Simulation summary

[r2SCAN+U] AgVO3 (space group Pm, No. 6): mass density = 5.56 g/cm^3, energy relative to competing phases = 70 meV per atom; vs lab value: AgVO3 (orthorhombic): density = 5200 kg/m³, or 5.2 g/cm³
[HSE06] Mg4TiN4 (space group P-1, No. 2): calculated band gap = 2.78 eV
[r²SCAN] UOs2 (space group Fd-3m, No. 227): transport spin polarization (negative if minority spins dominate) = 5 %, minimum plasma frequency over all directions = 2.68 eV, intraband plasma frequency maximised over crystal directions = 2.68 eV, ρ0λ = 15.6 10⁻¹⁶ Ω m², ρλ along the best axis = 15.6 10⁻¹⁶ Ω m², highest ρλ among the transport axes = 15.6 10⁻¹⁶ Ω m²
[r2SCAN+rVV10] InGa2Al2Sb5 (space group C2, No. 5): G-modulus = 31 GPa, Young's modulus (Y) = 78 GPa